Calculations on the (001) surface of TaNbGe [Pnma] (4.2 Å film) with HSE03 (remark: doubtful: it includes the strain energy of another functional's geometry) yield a surface energy of 2.35 J/m2.

Calculations on the (0 0 1) surface of RhIrLa2B2N2 [P-4m2] (22.5 Å slab) with HSE06 (remark: doubtful: it includes the strain energy of another functional's geometry) yield a surface energy of 0.98 J/m2.

With LDA, we obtain for the (1 0 0) surface of niobium nickel silicide (NbNiSi) [P4/nmm] (8.8 Å slab) (remark: doubtful: it includes the strain energy of another functional's geometry) a surface energy of 3.09 J/m2.

Calculations on the (11-20) surface of GaTa4GeC2 [P-6m2] (6.3 Å slab) with r²SCAN yield a surface energy of 2.51 J/m2.

With GGA-PBEsol, we obtain for the (1 0 0) surface of Zr-Pd-Cu compound ZrPd2Cu [Pmmn] (6.8 Å slab) a surface energy of 1.74 J/m2.

Calculations on the (11-20) surface of francium lutetium selenide (FrLuSe2) [R-3m] (4.1 Å slab) with r²SCAN+rVV10 yield a surface energy of 0.41 J/m2.

With SevenNet-0 (machine-learned potential), we obtain for the (1 0 0) surface of terbium iridium silicide (TbIrSi3) [I4mm] (8.3 Å slab) a surface energy of 1.06 J/m2.

Calculations on the (1 0 0) surface of niobium cobalt phosphide (NbCoP) [Pnma] (12.1 Å slab) with r²SCAN yield a surface energy of 2.78 J/m2.